{"compound": "Cs2Ba4Ag2Au21", "space_group": "C2/m", "method": "r2SCAN+rVV10", "compression modulus [GPa]": 52}
{"compound": "Pt3AgSn6", "space_group": "I4/mmm", "method": "r²SCAN", "compression modulus [GPa]": 100}
{"compound": "CrSc6O12", "space_group": "R-3", "method": "r²SCAN", "compression modulus [GPa]": 179}
{"compound": "Ac2BeO4", "space_group": "P21/c", "method": "r²SCAN", "compression modulus [GPa]": 116}
{"compound": "CsCu2VTe4", "space_group": "Pma2", "method": "r²SCAN", "compression modulus [GPa]": 16}
{"compound": "CrB2O6", "space_group": "P21", "method": "r2SCAN+rVV10", "compression modulus [GPa]": 46}
{"compound": "Sr3AlO4F", "space_group": "I4/mcm", "method": "r²SCAN", "compression modulus [GPa]": 100}
{"compound": "Os2La3Ca3O12", "space_group": "P1", "method": "r²SCAN", "compression modulus [GPa]": 147}
{"compound": "ordered In0.8Ga0.2Te", "space_group": "Cm", "method": "r2SCAN+rVV10", "compression modulus [GPa]": 23}
{"compound": "Ba8O15", "space_group": "I4mm", "method": "r²SCAN", "compression modulus [GPa]": 75}
{"compound": "BeIr2Si", "space_group": "P2_1", "method": "r²SCAN", "compression modulus [GPa]": 244}
{"compound": "Th4Ge3Bi", "space_group": "Pm-3m", "method": "r2SCAN+rVV10", "compression modulus [GPa]": 90}